Crystal, Space group, System, Theory, Remark, Semilocal electron affinity [eV], Semilocal ionisation energy [eV]
SiS2 (silicon disulfide), P6_3mc, (0001) facet, r2SCAN+rVV10, -, 5.15, 6.67
rhombohedral aluminum carbide, -, (0001) facet, r2SCAN+rVV10, -, 2.50, 4.18
SrAl2O4, P21, (001) surface, r2SCAN+rVV10, from the mean of two faces 1.4 eV apart; about 0.6 eV more on a face of like energy, 1.68, 6.58
CaSnCl4, C2/m, (100) surface, r2SCAN+rVV10, -, 3.65, 6.80
Nb2Pd3Se8, Pbam, (110) surface, r2SCAN+rVV10, -, 4.77, 5.39
beta-strontium orthosilicate, -, (001) facet, r2SCAN+rVV10, about 1.3 eV more on a face of like energy, -0.91, 4.51
wolframite-type scandium tantalate, -, (010) facet, r2SCAN+rVV10, -, 2.82, 7.54
Ge2SiSe6, Ibam, (132) facet, r2SCAN+rVV10, the crystal distorts in a learned potential, 4.50, 5.67
BiS2 (bismuth disulfide), C2/m, (001) facet, r2SCAN+rVV10, -, 3.89, 5.21
Er3CuSiS7, P6_3, (10-10) facet, r2SCAN+rVV10, 4f levels left out, 3.78, 5.91
BiCdO3, R3, (11-20) facet, r2SCAN+rVV10, -, 4.97, 6.13
ordered CdTe0.25Se0.5S0.25, I-42m, (110) facet, r2SCAN+rVV10, -, 4.72, 5.86